{"compound": "Ru4 Si3 Ti1", "space_group": "Pmmm", "method": "r²SCAN", "ε2^inter(0.5 eV)": 16, "ε2^inter(0.75 eV)": 11, "ε2^inter(1 eV)": 18, "ε2^inter(1.25 eV)": 18, "ε2^inter(1.5 eV)": 18, "ε2^inter(2 eV)": 19}
{"compound": "YZrCu4", "space_group": "Pmmm", "method": "r²SCAN", "ε2^inter(3 eV)": 10, "ε2^inter(5 eV)": 5.4}
{"compound": "Ru2 Ta1", "space_group": "Pnma", "method": "r²SCAN", "ε2^inter(0.5 eV)": 84, "ε2^inter(0.75 eV)": 53, "ε2^inter(1 eV)": 42, "ε2^inter(1.25 eV)": 38, "ε2^inter(1.5 eV)": 32, "ε2^inter(2 eV)": 33}
{"compound": "Co3 Rh1", "space_group": "P63/mmc", "method": "r²SCAN", "ε2^inter(3 eV)": 16, "ε2^inter(5 eV)": 6.1}
{"compound": "Ge1 Ir2 Mg1", "space_group": "P4/mmm", "method": "r²SCAN", "ε2^inter(0.5 eV)": 57, "ε2^inter(0.75 eV)": 33, "ε2^inter(1 eV)": 26, "ε2^inter(1.25 eV)": 18, "ε2^inter(1.5 eV)": 17, "ε2^inter(2 eV)": 17}
{"compound": "Ag1 Ca1 In2", "space_group": "Cmcm", "method": "r²SCAN", "ε2^inter(0.5 eV)": 50, "ε2^inter(0.75 eV)": 43, "ε2^inter(1 eV)": 36, "ε2^inter(1.25 eV)": 34, "ε2^inter(1.5 eV)": 27, "ε2^inter(2 eV)": 22}
{"compound": "Ag1 Br2 F4 Pt1", "space_group": "C2/m", "method": "r²SCAN", "ε2^inter(3 eV)": 4.7, "ε2^inter(5 eV)": 1.0}
{"compound": "Ir6 Sc5 Ti1", "space_group": "Immm", "method": "r²SCAN", "ε2^inter(0.5 eV)": 63, "ε2^inter(0.75 eV)": 37, "ε2^inter(1 eV)": 34, "ε2^inter(1.25 eV)": 34, "ε2^inter(1.5 eV)": 27, "ε2^inter(2 eV)": 14}
{"compound": "Ag3 Au2 Sc4", "space_group": "P-3m1", "method": "r²SCAN", "ε2^inter(0.5 eV)": 89, "ε2^inter(0.75 eV)": 61, "ε2^inter(1 eV)": 45, "ε2^inter(1.25 eV)": 25, "ε2^inter(1.5 eV)": 17, "ε2^inter(2 eV)": 9.6}
{"compound": "BaPtAuBi2", "space_group": "P21/m", "method": "r2SCAN+rVV10", "ε2^inter(0.5 eV)": 61, "ε2^inter(0.75 eV)": 48, "ε2^inter(1 eV)": 25, "ε2^inter(1.25 eV)": 18, "ε2^inter(1.5 eV)": 21, "ε2^inter(2 eV)": 15}
{"compound": "Ag2 Br4 Na1", "space_group": "Imma", "method": "r2SCAN+rVV10", "ε2^inter(0.5 eV)": 14, "ε2^inter(0.75 eV)": 4.7, "ε2^inter(1 eV)": 2.2, "ε2^inter(1.25 eV)": 3.8, "ε2^inter(1.5 eV)": 2.4, "ε2^inter(2 eV)": 0.57}
{"compound": "Ba2 Fe1 O4", "space_group": "I4/mmm", "method": "r2SCAN+U", "ε2^inter(0.5 eV)": 3.8, "ε2^inter(0.75 eV)": 3.3, "ε2^inter(1 eV)": 0.90, "ε2^inter(1.25 eV)": 0.56, "ε2^inter(1.5 eV)": 0.69, "ε2^inter(2 eV)": 2.4}
{"compound": "Ca3AgIn3Si2", "space_group": "P-62m", "method": "r²SCAN", "ε2^inter(3 eV)": 15, "ε2^inter(5 eV)": 4.8}
{"compound": "Ca5Mg2Al", "space_group": "Pbam", "method": "r²SCAN", "ε2^inter(3 eV)": 3.8, "ε2^inter(5 eV)": 2.8}
{"compound": "Bi1 Pt1 Te1", "space_group": "Pmn21", "method": "r2SCAN+rVV10", "ε2^inter(0.5 eV)": 30, "ε2^inter(0.75 eV)": 21, "ε2^inter(1 eV)": 16, "ε2^inter(1.25 eV)": 20, "ε2^inter(1.5 eV)": 21, "ε2^inter(2 eV)": 24}
{"compound": "Ta3Al", "space_group": "Pm-3n", "method": "r²SCAN", "ε2^inter(0.5 eV)": 83, "ε2^inter(0.75 eV)": 44, "ε2^inter(1 eV)": 19, "ε2^inter(1.25 eV)": 25, "ε2^inter(1.5 eV)": 28, "ε2^inter(2 eV)": 29}
{"compound": "L12 Ti3Al", "method": "r²SCAN", "ε2^inter(3 eV)": 16, "ε2^inter(5 eV)": 8.3}
{"compound": "EuGe2", "space_group": "Cmmm", "method": "r²SCAN", "ε2^inter(3 eV)": 9.4, "ε2^inter(5 eV)": 7.9}
{"compound": "Yb2Tl", "space_group": "Pnma", "method": "r²SCAN", "ε2^inter(3 eV)": 8.3, "ε2^inter(5 eV)": 4.4}
{"compound": "Ca1 Pd8 Sr3", "space_group": "R3m", "method": "r²SCAN", "ε2^inter(0.5 eV)": 26, "ε2^inter(0.75 eV)": 28, "ε2^inter(1 eV)": 31, "ε2^inter(1.25 eV)": 32, "ε2^inter(1.5 eV)": 29, "ε2^inter(2 eV)": 22}
{"compound": "Ge1 Y2 Zn3", "space_group": "Pmm2", "method": "r²SCAN", "ε2^inter(0.5 eV)": 61, "ε2^inter(0.75 eV)": 37, "ε2^inter(1 eV)": 21, "ε2^inter(1.25 eV)": 20, "ε2^inter(1.5 eV)": 17, "ε2^inter(2 eV)": 11}
{"compound": "Co2 Zn1 Zr1", "space_group": "Fm-3m", "method": "r²SCAN", "ε2^inter(0.5 eV)": 47, "ε2^inter(0.75 eV)": 39, "ε2^inter(1 eV)": 33, "ε2^inter(1.25 eV)": 35, "ε2^inter(1.5 eV)": 28, "ε2^inter(2 eV)": 21}
{"compound": "Ge1 La1 Pd1", "space_group": "I41md", "method": "r²SCAN", "ε2^inter(0.5 eV)": 53, "ε2^inter(0.75 eV)": 46, "ε2^inter(1 eV)": 32, "ε2^inter(1.25 eV)": 28, "ε2^inter(1.5 eV)": 21, "ε2^inter(2 eV)": 8.8}
{"compound": "Ag2Ga6Al", "space_group": "P-6m2", "method": "r²SCAN", "ε2^inter(3 eV)": 4.0, "ε2^inter(5 eV)": 1.7}